PBEsol run on CaMgGa2Al (F222) finished: atomic volume = 21 Å3/atom